Simulation summary

[optB86b-vdW] YAP (yttrium monoaluminate): calculated direct band gap = 5.642 eV
[GW (G0W0 from r²SCAN)] Mg2Cd4Se2S3Te (space group Cm), +3.6% shear strain between [100] and [010]: calculated direct band gap = 2.181 eV